Calculated properties

trigonal SnGe5 (P3m1, no. 156), 6 GPa by TPSS → near-Fermi-level density of states (DOS, window half-width ≈ 0.2 eV) 0.037 states/eV per atom
cubic PdCoNi2 (F-43m, no. 216) by r2SCAN → average volume per atom 12 Å^3/atom
MgZn3S2Se2 (P3m1), at 4 GPa by HSE06@PBE → calculated E_g (direct) 3.105 eV
tetragonal barium aluminum tantalate (Ba2AlTaO6) (P4/mmm, no. 123) by PBE → average volume per atom 13 Å^3/atom